DFT (PBEsol) gives intermetallic Ni₃Ga₄ (C2/m) an E_f of -0.31 eV/atom. r2SCAN meta-GGA gives NaH₃SeO₅ (Cc) an E_f of -1.12 eV/atom. r2SCAN meta-GGA predicts that YScGeSiO₇ (P1) (remark: doubtful: it includes the strain energy of another functional's geometry) has an E_f of -3.17 eV/atom. DFT (PBE) predicts that the titanium molybdenum cobalt silicide TiMo₅Co₄Si₆ (Amm2) has an E_f of -0.48 eV/atom. DFT (PBE) predicts that HfGe₅N₄O₆ (Cm) (remark: doubtful: it includes the strain energy of another functional's geometry) has an E_f of -0.99 eV/atom. DFT (PBEsol) predicts that the barium strontium copper oxide BaSr₃Cu₂O₆ (C2) has an E_f of -2.14 eV/atom. DFT (PBEsol) gives AuIn4 (C2/m) an E_f of -0.07 eV/atom. PBE+D3(BJ) predicts that a sheet of Al2TeSe (R3m) (1 layer) has an E_f of -0.38 eV/atom. optB88-vdW gives a nanosheet of ordered W₀.₅Mo₀.₅Se₂ (C2/m) (1 layer) (remark: doubtful: it includes the strain energy of another functional's geometry) an E_f of -0.50 eV/atom. DFT (PBE) predicts that intermetallic CoAgAl (I4mm) has an E_f of -0.08 eV/atom. DFT (PBE) gives the calcium magnesium cadmium oxide Ca₃MgCdO₅ (Imm2) (remark: doubtful: it includes the strain energy of another functional's geometry) an E_f of -2.46 eV/atom. PET-OMat-S (machine-learned potential) gives a nanosheet of SbGaSe₂Te (C2/m) (1 layer) (remark: doubtful: it includes the strain energy of another functional's geometry) an E_f of -0.22 eV/atom. DFT (PBE) gives the lutetium bismuth vanadium oxide LuBiV₂O₈ (I-4) an E_f of -2.49 eV/atom. MACE-MPA-0 (machine-learned potential) predicts that MgTa₂O₆ (magnesium tantalate) (P4₂/mnm) has an E_f of -3.05 eV/atom. PET-OMAD-S (machine-learned potential) predicts that a nanosheet of ordered W₀.₅Mo₀.₅Te₂ (C2/m) (1 layer) (remark: doubtful: it includes the strain energy of another functional's geometry) has an E_f of -0.12 eV/atom. DFT (PBEsol) predicts that the tantalum tungsten carbide Ta₃W₂C₅ (Immm) has an E_f of -0.32 eV/atom.